Computed values

compound	system	method	remark	result
freestanding (112)-oriented tetragonal Hf0.5Zr0.5O2 (P42/nmc) thin film with a thickness of 8 cation layers	orientation given in the axes of a 3.6 × 3.6 × 5.2 Å cell, Hf planes alternating with Zr planes, 1 HCl per surface, in-plane cell area 37 Å²	r2SCAN+rVV10	not checked against measurements; it may have no barrier to the lower form; sensitive to the arrangement of H; only metastable	mean nearest-neighbor cation–anion distance in cation layer 1 from the face with higher E_vac 2.124 angstrom; mean nearest-neighbor cation–anion distance in cation layer 2 from the face with higher E_vac 2.106 angstrom; mean nearest-neighbor cation–anion distance in cation layer 3 from the face with higher E_vac 2.160 angstrom; mean nearest-neighbor cation–anion distance in cation layer 4 from the face with higher E_vac 2.142 angstrom; mean nearest-neighbor cation–anion distance in cation layer 5 from the face with higher E_vac 2.139 angstrom; mean nearest-neighbor cation–anion distance in cation layer 6 from the face with higher E_vac 2.175 angstrom
Pca2_1 ZrO2 (011) slab in vacuum (8 cation layers)	ε_biaxial = -1.5%, bare slab, polar axis ∥ [001]	r2SCAN+rVV10	not checked against measurements; it may have no barrier to the lower form; only metastable	average bond length in cation layer 1 from the positive polar surface 2.041 angstrom; average bond length in cation layer 2 from the positive polar surface 2.121 angstrom; average bond length in cation layer 3 from the positive polar surface 2.128 angstrom; average bond length in cation layer 4 from the positive polar surface 2.131 angstrom; average bond length in cation layer 5 from the positive polar surface 2.123 angstrom; average bond length in cation layer 6 from the positive polar surface 2.128 angstrom